| crystal | space group | case | method | volume [Å³ per atom] |
|---|---|---|---|---|
| monoclinic SbNiS₃ | C2/m, no. 12 | under 4.5 GPa | LDA | 17.3 |
| trigonal ordered WGe₀.₅Si₀.₅O₄ | P3m1, no. 156 | - | PBEsol | 21.8 |